DFT results

Compound & System & Method & Remark & Result \\
\hline
heavily doped InGaZnO4 (R3m) in which 1.4×10²¹ boron atoms per cm³ replace 11.1% of the gallium atoms & ordered uncharged dopants of point symmetry m, crystal with separate gallium and zinc layers, r2SCAN-optimized lattice of the undoped material, spin-orbit effects ignored & TASK on r²SCAN geometries & not checked against measurements; another form is close in energy, and other methods may prefer it; the valence band edge is ill-defined & ΔE on doping of the lowest split VBM level -0.249 eV; weight of the lowest split VBM level in the spectral function 42 %; Ev(doped) − Ev(undoped) for the second-lowest sublevel of the split edge 0.297 eV; spectral weight (SW) of the second lowest of the levels split from the top of the valence band 21 %; shift on doping of the third-lowest level of the split valence band edge 0.340 eV; share of spectral weight in the third-lowest sublevel of the split VBM 18 % \\
SiHCl3(ads) → SiHCl2(ads) + Cl(ads) on TiSi2(111) (C54 phase, Si termination, F precoverage 13.2 nm⁻²) & supercell area of 1.36 nm² & harmonic transition-state theory on optB88-vdW//rev-vdW-DF2 & the same calculation in rev-vdW-DF2 missed its lab check on clean surfaces' barriers; the surface itself rearranges; counts from the reactant's rearranged layer; the search may have missed a lower arrangement of the layer; may include a further rebuilding of the surface; the layer is metastable; may be too fast, as any rise to the separated fragments isn't counted; further bonds break past the saddle & log10 of the reactive sticking coefficient at 300 °C, neglecting site blocking by the layer -22.2 \\
Ga dangling bond with three N back-bonds plus an added H atom near the interface between Si3N4 and the polar faces of GaN & at a depth of 0.6 Å in GaN, measured from interface 1 between its Ga face (0001) and Si3N4 & r2SCAN & one site in one model; the defect moves or rebonds away from this site; a lower structure may be missing; not checked against measurements & hydrogen binding energy referenced to the isolated atom in the n-type limit (Fermi energy at the CBM of GaN, positive if favorable) 2.80 eV \\
amorphous 1:4:1 indium-gallium-zinc oxide & Ga atom (neighbours O at 1.83, 1.88 and 1.96 Å; H at 1.54 Å; nearest metal Ga at 2.81 Å; 1.54 Å from the defect) at interstitial H (charge -1; as H on metal; nearest metals Ga at 1.5 Å, Ga at 2.6 Å, Ga at 2.6 Å, In at 2.9 Å and Zn at 3.2 Å) & r2SCAN & not checked against measurements; a learned potential made the glass; usually not the lowest form at this charge; includes a lasting rearrangement of the glass; without the cell's charged background, about 0.2 eV higher per unit of positive charge; with the core hole its sign may differ & initial-state Ga 1s core-level binding energy shift relative to the Ga average in the defect-free film 0.06 eV; initial-state contribution to the Ga 1s binding energy shift, referenced to the same atom with no defect present 0.14 eV \\
cubic ZnTe & Fe at the Zn position, charge state 0, 4 unpaired spins, defect concentration 1e20 cm⁻³ & r²SCAN + T-matrix and Boltzmann transport & this method missed its lab check; leaves out scattering by the defect's spin or reorientation & kL (T = 300 K, boundary scattering length 20 nm) 2.96 W/mK; kL (T = 300 K, boundary scattering length 100 nm) 6.34 W/mK; kL (T = 300 K, boundary scattering length 1000 nm) 12.3 W/mK \\
wurtzite AlN & complex formed by Ca at the Al position and Hf at the Al position, charge +1, spin 1/2, about C1 symmetry, nucleus: Al with 4 N at 1.85 to 1.94 Å, 1.94 Å from the atom with the most spin & HSE06 & - & ²⁷Al nuclear quadrupole coupling constant (NQCC) 9.69 MHz; quadrupolar asymmetry parameter ηQ 0.38; Voronoi spin population of the atom -0.001 electrons; integrated s spin density inside the atomic PAW sphere -0.002 electrons; p-projected spin magnetization within the atom's PAW sphere -0.005 electrons; d-orbital spin population in the atom's PAW sphere 0.003 electrons \\
α-Al2O3 & Ru at the Al position, charge -2, spin 1/2, about C1 symmetry, nucleus: Al with 6 O at 1.75 to 2.02 Å, 3.53 Å from the atom with the most spin & DD-PBE0 on HSE06 geometries & this charge is never the stable one & ²⁷Al nuclear quadrupole coupling constant (NQCC) -8.91 MHz; Voronoi spin population of the atom 0.001 electrons \\
HBr/TaC(100) adsorption system with a bare substrate & coverage 0.78 per nm², reacted: split into Br (on Ta) and H (on Ta), 1 Br-H bond opened & r²SCAN+rVV10 & - & shortest bond length between an Br atom of the adsorbate and an Ta atom of the surface 2.57 angstrom; shortest bond length between an H atom of the adsorbate and an Ta atom of the surface 1.81 angstrom \\